Computed values

triclinic Zr₂Hf₄Mg₃ [P1̄, #2], under an applied pressure of 1 GPa by PBEsol -> average volume per atom 22 A^3/atom